Within r2SCAN + SOC, conduction electrons in cubic double perovskite barium zinc tungstate is found to have a maximum power factor divided by relaxation time at 300 K of 17 ×10¹⁰ W/(m K² s), a maximum power factor divided by relaxation time at 600 K of 30 ×10¹⁰ W/(m K² s) and a maximum power factor divided by relaxation time at 900 K of 32 ×10¹⁰ W/(m K² s).

Holes in Sr2ZnMoO6 (Fm-3m) was studied in HSE06 + SOC, where its Seebeck coefficient at 300 K and a carrier concentration of 1e+18 cm⁻³ equals 734 μV/K, its Seebeck coefficient at 300 K and a carrier concentration of 1e+19 cm⁻³ equals 536 μV/K, its Seebeck coefficient at 300 K and a carrier concentration of 1e+20 cm⁻³ equals 339 μV/K and its Seebeck coefficient at 300 K and a carrier concentration of 1e+21 cm⁻³ equals 151 μV/K.

Within HSE06 + SOC, Ba2GaSnP (P21/m, monoclinic) is found to have a Seebeck coefficient S of the undoped material in its most conductive direction at 300 K of 291 μV/K, a Seebeck coefficient S of the undoped material in its most conductive direction at 600 K of 170 μV/K, a Seebeck coefficient S of the undoped material in its most conductive direction at 900 K of 123 μV/K, a Seebeck coefficient α without doping (second most conductive axis, T = 300 K) of -255 μV/K, a Seebeck coefficient α without doping (second most conductive axis, T = 600 K) of -158 μV/K and a Seebeck coefficient α without doping (second most conductive axis, T = 900 K) of -122 μV/K.

Conduction electrons in BiMg2ScO6 (R3, rhombohedral) was studied in r2SCAN + SOC, where its maximum S²σ/τ at 600 K for abs(S) ≥ 100 μV/K equals 7.6 ×10¹⁰ W/(m K² s).

Within r2SCAN+U, LiCrW2O8 (C2/c, monoclinic) is found to have an rms atomic displacement of lithium per Cartesian direction at 0 K of 0.095 angstrom, an rms atomic displacement of chromium per Cartesian direction at 0 K of 0.036 angstrom, an rms atomic displacement of tungsten per Cartesian direction at 0 K of 0.027 angstrom and an rms atomic displacement of oxygen per Cartesian direction at 0 K of 0.053 angstrom.

Valence-band holes in Li2CaHfF8 (I-4, tetragonal) was studied in r2SCAN + SOC (remark: The holes are so heavy that they may hop rather than move in bands, which the calculation assumes), where its Seebeck coefficient at 300 K and a carrier concentration of 1e+18 cm⁻³ equals 839 μV/K, its Seebeck coefficient at 300 K and a carrier concentration of 1e+19 cm⁻³ equals 641 μV/K, its Seebeck coefficient at 300 K and a carrier concentration of 1e+20 cm⁻³ equals 442 μV/K and its Seebeck coefficient at 300 K and a carrier concentration of 1e+21 cm⁻³ equals 245 μV/K.

Within r²SCAN, BiCu2O2(AsO4) (Pnma, orthorhombic) (at a temperature of 300 K) is found to have an upper cut-off frequency enclosing 50% of the integrated spectral thermal conductivity κ(ω) of 50 cm⁻¹ and an upper cut-off frequency enclosing 90% of the integrated spectral thermal conductivity κ(ω) of 226 cm⁻¹.

Within r²SCAN, Sc2Ru12P7 (P-6) is found to have a root-mean-square Fermi velocity of 0.21 ×10⁶ m/s, an ω_log of 23 meV, an Allen–Dynes root-mean-square phonon frequency ω_2 of 28 meV, a λ⟨(ħω)²⟩ of 370 meV², a phonon energy at 50% of the integrated e-ph coupling strength λ of 21 meV and a phonon cutoff energy of 59 meV.